Calculated properties

According to PBEsol, Gd2YAg2Al intermetallic (I4mm) has a crystal density of 7.692 g/cm³, an average nearest-neighbor distance of 3.103 angstrom, a unit cell dimension a of 5.068 angstrom, a c-axis length of 21.72 angstrom, an average distance between Y and its 8 nearest neighbours of 3.114 angstrom and an average distance between Gd and its 8 nearest neighbours of 3.114 angstrom. At the PBEsol+D3(BJ) level, PbCl4 (I-42m) (at 1.5 GPa) shows a lowest zone-center optical phonon frequency (negative if imaginary) of 49.59 1/cm. According to MS1, manganese(II) hexafluorotitanate (P-1) (remark: doubtful: it includes the strain energy of another functional's geometry) has a formation energy per atom of -3.14 eV/atom. At the HSE06 level, TaW3Si2C6 (P3m1) shows a mean density of states in a window of roughly ±0.4 eV centred on E_F of 0.370 states/eV per atom. At the PET-OMAD-S (machine-learned potential) level, InAl2As3 (Imm2) shows a θ_D^el of 300.5 K. According to vdW-DF-C09, the silver iron lead sulfide Ag2FePbS4 (Fmm2) has a calculated band gap E_g of 0.00 eV. According to HSE06, SrNi2Cd intermetallic (R-3m) (remark: doubtful) has a Fermi velocity averaged over the Fermi surface of 6.858 10⁵ m/s. According to PET-MAD-S 1.6 (machine-learned potential), Pd2CaSiAs (Fmm2) has a volume of 18.0 Å³/atom. At the PBEsol level, ZnAsP (I2_12_12_1) shows a reciprocal of the direction-averaged inverse hole effective mass of 0.212 mₑ. According to PET-OMAD-S (machine-learned potential), Ti2MoAu (Ama2) has a formation energy per atom of -0.27 eV/atom. According to optB88-vdW, ZnCdGeSiAs4 (I-4) has a mean density of states in a window of roughly ±0.4 eV centred on E_F of 0.168 states/eV per atom. According to PBEsol+D3(BJ), Au5AgGa intermetallic (P4/mmm) (remark: doubtful: it includes the strain energy of another functional's geometry) has a formation energy per atom of -0.04 eV/atom. At the PBEsol level, gallia (Pbcn) (-1% uniaxial strain along [001]) shows a strain energy of 0.842 meV/atom and a σ_uniaxial (tensile > 0) of -2.873 GPa. According to HSE06, the scandium titanium nitride ScTi3N4 (Cmmm) has a mean density of states in a window of roughly ±0.2 eV centred on E_F of 0.280 states/eV per atom. According to PBEsol, IGZO (R3m) (+4.5% shear strain between [0001] and [11-20]) has a calculated band gap E_g of 1.19 eV. Experimentally, unstrained InGaZnO4 (R-3m) has a band gap of 3.5 eV (single crystal). According to OFR2, the magnesium cadmium mercury sulfide MgCd2HgS4 (Pm) has a volume of 24.4 Å³/atom.